## Mo2AsP2 (Cm, no. 8)
HSE results
remark: doubtful: it includes the strain energy of another functional's geometry
energy of mixing from Mo2P3 and Mo2As3 in the P-6m2 structure: 30.61 meV/atom

## Mo2As2P (Imm2, no. 44)
DFT-LDA results
remark: doubtful: it includes the strain energy of another functional's geometry
energy of mixing from Mo2P3 and Mo2As3 in the P-6m2 structure: 32.19 meV/atom